First-principles data

Formula	System	Method	E_ZPE [eV]
gaseous Co(tmeda)⁺	triplet, cation of: (tetramethylethylenediamine)cobalt	ωB97X-D3(BJ)	6.212